We ran DFT (PBE) on CuPt-type GaInP2 and found that its volume per atom is 24 Å^3/atom.